1. K2CeScS4 [#10]: r2SCAN+rVV10 net moment 0.12 μB per atom
2. Na2TmReN4 [#31]: HSE06 (remark: 4f levels left out) calculated least direct gap 3.74 eV, calculated band gap with spin-orbit coupling 3.62 eV, calculated least direct gap with spin-orbit coupling 3.67 eV